{"compound": "O vacancy near the monoclinic-ZrO₂(001)/amorphous-SiO₂ interface", "system": "site 1.8 Å inside monoclinic ZrO₂, counted from interface 2, coordinated to 3 Zr", "method": "hybrid DFT (HSE06)", "remark": "one site in one model; one charge is only metastable; this method missed its lab check", "(0/-1) charge transition level above the VBM of monoclinic ZrO₂ [eV]": 5.22, "(0/-1) charge transition level below the CBM of monoclinic ZrO₂ [eV]": -0.01, "trap energy E_T − E_V for the 0/-1 transition, with respect to the a-SiO₂ valence band [eV]": 5.84, "E_c − E(0/-1), amorphous SiO₂ [eV]": 1.63, "(-1/-2) charge transition level above the VBM of monoclinic ZrO₂ [eV]": 5.32, "(-1/-2) charge transition level below the CBM of monoclinic ZrO₂ [eV]": -0.11}